Computed values

Q: What does hybrid DFT (HSE06) give for Ag4TeS5 (I4/m, #87)?
A: The calculated band gap is 0.0 eV.